Calculated properties

- Ru5Pt [P-62m], neutral Ru-on-Pt antisite, 36-atom cell: r²SCAN density of states within about 0.4 eV of the Fermi level 0.870 states/eV per atom
- Mo2CrIr5 [#38]: MS0 density of states within about 0.4 eV of the Fermi level 0.630 states/eV per atom
- Hf3Cu4Si4 [#12], gallium replacing silicon (GaSi) (3-fold site), 1 in 12: r2SCAN+D3(BJ)+SOC density of states within about 0.4 eV of the Fermi level 0.359 states/eV per atom
- Sc2Zn3Si [Fmmm], neutral Zn vacancy (site 1 of 2), 36-atom cell: rev-vdW-DF2 density of states within about 0.4 eV of the Fermi level 0.552 states/eV per atom
- BaIr2GaSn [#129], neutral tin-on-iridium antisite (SnIr) (4-fold site), 30-atom cell: HISS density of states within about 0.4 eV of the Fermi level 0.397 states/eV per atom
- TaIrCoAl [#99], neutral cobalt-on-tantalum antisite (CoTa), 32-atom cell: HSE density of states within about 0.4 eV of the Fermi level 0.335 states/eV per atom
- CaLaN4 [C2], neutral La vacancy, 24-atom cell: r²SCAN density of states within about 0.4 eV of the Fermi level 0.436 states/eV per atom
- Pd12CuSb3 [#123], neutral antimony-on-palladium antisite (SbPd) (site 4 of 5), 32-atom cell: r2SCAN+SOC density of states within about 0.4 eV of the Fermi level 0.456 states/eV per atom
- Sr2Ni2SnSi3 [#8]: HSE density of states within about 0.4 eV of the Fermi level 0.329 states/eV per atom
- Sr2Rh4ZnSn3 [#115], neutral zinc-on-tin antisite (ZnSn) (4-fold site), 30-atom cell: MGGAC density of states within about 0.4 eV of the Fermi level 0.425 states/eV per atom
- PdIn [Pm-3m], Ca substituting for Pd, 1 in 16: TM density of states within about 0.4 eV of the Fermi level 0.373 states/eV per atom
- Mg3CdTa2Pd18 [I4mm]: HSE density of states within about 0.4 eV of the Fermi level 0.440 states/eV per atom
- Mg2Au9Ag [#123], neutral silver interstitial (Ag_i), 48-atom cell: OFR2 density of states within about 0.4 eV of the Fermi level 0.294 states/eV per atom
- LaZnSi [#194], indium replacing zinc (InZn), 1 in 12: GGA-PBEsol density of states within about 0.4 eV of the Fermi level 0.604 states/eV per atom
- TiSi [#65]: GGA-PBEsol density of states within about 0.4 eV of the Fermi level 0.601 states/eV per atom
- Sn2Si9C [#156]: HSE density of states within about 0.4 eV of the Fermi level 0.132 states/eV per atom
- La2IrPd [Fm-3m]: r2SCAN+rVV10 density of states within about 0.4 eV of the Fermi level 0.556 states/eV per atom
- ScAuZnIn [#216], copper replacing zinc (CuZn), 1 in 8: HSE density of states within about 0.4 eV of the Fermi level 0.249 states/eV per atom
- LaTi2Rh2 [#139], barium replacing lanthanum (BaLa), 1 in 5: HSE density of states within about 0.4 eV of the Fermi level 0.729 states/eV per atom
- Sc5Sb4Se [#71], neutral selenium-on-antimony antisite (SeSb) (site 2 of 2), 30-atom cell: HSE density of states within about 0.4 eV of the Fermi level 0.272 states/eV per atom
- Sc3GeS2 [#164], bismuth replacing germanium (BiGe), 1 in 4: r2SCAN+rVV10 density of states within about 0.4 eV of the Fermi level 0.396 states/eV per atom
- TaNb2Si4Ge2 [#1]: HSE density of states within about 0.4 eV of the Fermi level 0.254 states/eV per atom, energy of mixing from TaNb2Ge6 and TaNb2Si6 in the C222 structure 17.93 meV/atom
- RhCu2Al3 [P4/mmm], Si substituting for Al (next to 6 Al, 4 Cu and 4 Rh), 1 in 12: HSE density of states within about 0.4 eV of the Fermi level 0.277 states/eV per atom
- Fe4CoNi15 [P4/mmm], Al substituting for Fe (site 1 of 2), 12.5% Al: r2SCAN+rVV10 density of states within about 0.4 eV of the Fermi level 0.682 states/eV per atom, spin polarisation near the Fermi level -59.69 %, net spin moment of the cell 46.3 μB, largest spin moment on one atom 3.238 μB